| formula | space group | method | E<sub>f</sub> [eV per atom] | experimental value |
|---|---|---|---|---|
| indium nitride (InN) | - | optB86b-vdW | -0.02 | formation enthalpy = -4.8 kcal/mol (298 K) |
| antifluorite Li2S | Fm-3m | rev-vdW-DF2 | -1.43 | formation enthalpy = -441.4 kJ/mol, or -1.525 eV/atom (298.15 K) |
| rutile (titanium dioxide) | - | GGA-PBEsol | -3.11 | formation enthalpy = -945 kJ/mol, or -3.26 eV/atom (rutile, 298 K) |
| NbPt<sub>3</sub> | P2<sub>1</sub>/m | r2SCAN, corrected for spin-orbit coupling | -0.70 | - |